DFT results

GGA-PBEsol run on InLuSe₂ in R3m, under biaxial strain of +0.5% in the (0001) plane finished: volume per atom = 26.5 Å³ per atom
PET-OMAD-S (machine-learned potential) run on As₃B₃BiGa in P3m1 finished: arithmetic mean of the Voigt and Reuss shear moduli = 58.37 GPa, aggregate Young's modulus Y (VRH) = 146.9 GPa, C11 = 176.4 GPa, C12 = 72.83 GPa, C13 = 42.19 GPa, C33 = 247.2 GPa
GGA-PBEsol run on GeIrMo in F4̄3m (remark: without LO-TO splitting) finished: highest phonon wavenumber at q = 0 (without LO–TO splitting) = 232 cm⁻¹
HSE run on HfN₃Y₂ in C2/m finished: volume per atom = 13.3 Å³ per atom